DFT results

zincblende ZnS, antimony-on-zinc substitution (Sb_Zn) / DD-RSH-CAM / shortest Sb–S separation, defect charge 0 2.55 angstrom / Sb dopant offset from the lattice site at q = 0 0.82 angstrom / shortest Sb–S separation, defect charge -1 2.58 angstrom / Sb dopant offset from the lattice site at q = -1 0.96 angstrom / shortest Sb–S separation, defect charge -2 2.62 angstrom / Sb dopant offset from the lattice site at q = -2 1.22 angstrom
Zn4SeS3 (space group P-43m), Sb on Zn's site, an ordered alloy / HSE06 / shortest Sb–S separation, defect charge +3 2.38 angstrom / Sb dopant offset from the lattice site at q = +3 0.06 angstrom / shortest Sb–S separation, defect charge +2 2.50 angstrom / Sb dopant offset from the lattice site at q = +2 0.06 angstrom / shortest Sb–S separation, defect charge +1 2.61 angstrom / Sb dopant offset from the lattice site at q = +1 0.31 angstrom